Calculated properties

Within r²SCAN+rVV10, BaPtBiAs in Cmcm is found to have a lightness in the CIE L*a*b* color space of 72, a redness (a*) of 3, a CIELAB b* of 6 and a colour coordinate C* (CIELAB) of 7.